| Crystal | Symmetry | Method | Volume per atom [Å³ per atom] |
|---|---|---|---|
| orthorhombic CuSeS₃ | P2₁2₁2₁, No. 19 | r2SCAN+rVV10 | 21 |